crystal & symmetry & system & method & remark & average Fermi velocity [×10⁵ m/s] \\
\hline
Zr5AlSn3 & P63/mcm & r2SCAN structure & LAK & - & 3.51 \\
TaH$_{2}$ & Fm$\bar{3}$m & crystal structure from r2SCAN & r2SCAN+SOC & - & 5.99 \\
eta2-CuAl & C2/m & r2SCAN-optimized geometry with lattice parameters b < c < a & HSE06 & - & 13.4 \\
La$_{3}$Pd$_{4}$Si$_{4}$ & Immm & r2SCAN-relaxed structure, a < b < c & HSE06 & - & 5.06 \\
TaNi$_{2}$Te$_{3}$ & P2$_{1}$/m & r²SCAN meta-GGA geometry, axes labelled c, a, b from longest to shortest & HSE06 & without dispersion, so weakly bound layers or chains may lie too far apart & 4.58 \\
cubic Laves phase Al$_{2}$La & Fd$\bar{3}$m & crystal structure from r2SCAN & LAK & - & 4.84 \\
NiPdP & P-62m & r2SCAN structure & HSE06 & - & 5.48 \\
La$_{7}$Pt$_{3}$ & P6$_{3}$mc & crystal structure from r2SCAN & PBEsol & - & 1.98 \\
SrAuSi$_{3}$ & I4mm & crystal structure from r2SCAN & HSE06 & - & 10.8 \\
YRhB$_{4}$ & Pbam & r²SCAN geometry, c < a < b setting & HSE06 & - & 4.82 \\
CaPdIn$_{4}$ & Cmcm & r2SCAN-relaxed structure, a < c < b & PBEsol & - & 8.81 \\
PdTeI & P4$_{2}$/mmc & crystal structure from r2SCAN & HSE06 & without dispersion, so weakly bound layers or chains may lie too far apart & 10.7 \\